DFT results

reaction SiH2CH2CHCH2* → CH2CHCH2* + SiH2* on Si-terminated PtSi(011) (axes b < a < c) by rev-vdW-DF2 (remark: this method missed its lab check) → barrier height from the adsorbed reactant to the transition state 0.79 eV
cleavage of chlorine from surface-bound NbCl3, with NbCl2 and Cl both staying adsorbed, on NbSi2(10-12) terminated by silicon by RPBE//rev-vdW-DF2 (remark: the surface itself rearranges) → barrier height from the adsorbed reactant to the transition state 0.41 eV
the reaction COOH* → CO2* + H* on Al/Ir-terminated IrAl(110) by rev-vdW-DF2 (remark: this method missed its lab check) → barrier height from the adsorbed reactant to the transition state 0.85 eV
bond-breaking step MoO2Cl2* → MoO2Cl* + Cl* on chlorine-precovered molybdenum (110), 5.3 Cl nm⁻², simulation cell of 1.12 nm² in the surface plane by rev-vdW-DF2 (remark: this method missed its lab check on clean surfaces' barriers; the layer rearranges into a higher form than its reference, and a lower one may exist; an adsorbed state may be short-lived; it may split as it lands) → barrier height from the adsorbed reactant to the transition state 0.20 eV
elementary step PO* → O* + P* on the Ru/Si-terminated (110) surface of RuSi in the CsCl structure by r²SCAN+rVV10//rev-vdW-DF2 (remark: the same calculation in rev-vdW-DF2 missed its lab check) → barrier height from the adsorbed reactant to the transition state 0.82 eV
Ru(CH3C(CH2)CH3)F4* dissociation to RuF4* and CH3C(CH2)CH3* on Al-terminated RuAl(100) by optB88-vdW//rev-vdW-DF2 (remark: the same calculation in rev-vdW-DF2 missed its lab check; only an estimate, as no saddle converged) → barrier height from the adsorbed reactant to the transition state 0.86 eV
CH2C(CH2)CH2O* → CH2C(CH2)CHO* + H* on Ru(0001) by r²SCAN+rVV10//rev-vdW-DF2 (remark: the same calculation in rev-vdW-DF2 missed its lab check) → barrier height from the adsorbed reactant to the transition state 0.47 eV
bond cleavage in Si3H8* yielding SiH3SiH2* and SiH3* on a hexagonal MoSi2(10-11) surface terminated by Si atoms by optB88-vdW//rev-vdW-DF2 (remark: the same calculation in rev-vdW-DF2 missed its lab check; a lower path, on which other bonds change too, may exist; further bonds break past the saddle) → barrier height from the adsorbed reactant to the transition state 1.19 eV, transition-state level on the energy profile, with the gas-phase reactant as zero 0.57 eV
cleavage of iodine from surface-bound AlI3, with AlI2 and I both staying adsorbed, on Al3Ti(110) terminated by aluminum by optB88-vdW//rev-vdW-DF2 (remark: the same calculation in rev-vdW-DF2 missed its lab check; it probably has a faster way to split) → barrier height from the adsorbed reactant to the transition state 0.00 eV, transition-state level on the energy profile, with the gas-phase reactant as zero -2.37 eV
BH2F* → BHF* + H* on W(110) by RPBE//rev-vdW-DF2 → barrier height from the adsorbed reactant to the transition state 0.01 eV, transition-state level on the energy profile, with the gas-phase reactant as zero -1.69 eV
reaction Al(CH3CH(CH3)O)* → Al* + CH3CH(CH3)O* on Al-terminated γ-TiAl(110) by RPBE//rev-vdW-DF2 (remark: the saddle has no imaginary mode on a rigid slab) → barrier height from the adsorbed reactant to the transition state 1.12 eV
elementary step Rh(PF3)3* → Rh(PF3)2* + PF3* on RhAl(110) with mixed Al/Rh termination by rev-vdW-DF2 (remark: this method missed its lab check) → barrier height from the adsorbed reactant to the transition state 0.57 eV
conversion of cyclo[CH2CH2CH2CHCH]* to cyclo[CH2CH2CHCHCH]* + H* over RhSi(011) (MnP prototype, Si-terminated, axes b < a < c) by optB88-vdW//rev-vdW-DF2 (remark: the same calculation in rev-vdW-DF2 missed its lab check) → barrier height from the adsorbed reactant to the transition state 0.79 eV, transition-state level on the energy profile, with the gas-phase reactant as zero -0.37 eV
CH3C(C)OH* → CH2C(C)OH* + H* on Ir(211) by r²SCAN+rVV10//rev-vdW-DF2 (remark: the same calculation in rev-vdW-DF2 missed its lab check) → barrier height from the adsorbed reactant to the transition state 0.54 eV
reaction CN* → C* + N* on N/Ti-terminated TiN(100) by RPBE//rev-vdW-DF2 (remark: a much lower path may exist) → barrier height from the adsorbed reactant to the transition state 3.77 eV
the reaction CCHCHCC* → CHCC* + CHC* on Al/Ni-terminated NiAl(110) by RPBE//rev-vdW-DF2 → barrier height from the adsorbed reactant to the transition state 1.76 eV